Task: estimate the HISS result for a Si dangling bond (backed by two Si and one Ge) with added F near the interface of nitrided SiO2 on Si0.75Ge0.25(110) strained to Si (0.7 Å into the Si0.75Ge0.25 from interface 1) (remark: one site in one model; shallow levels aren't counted; a lower structure may be missing).
Answer: q (E_VBM ≤ EF ≤ E_CBM, Si0.75Ge0.25) 0.00 e

Task: estimate the TASK result for Sb on Si's site near the interface of pseudomorphic Si0.75Ge0.25 on Si(001) (interface 1, 2.1 Å into Si0.75Ge0.25, 4×Si coordination) (remark: one site in one model; shallow levels aren't counted).
Answer: q (E_VBM ≤ EF ≤ E_CBM, Si0.75Ge0.25) 1 e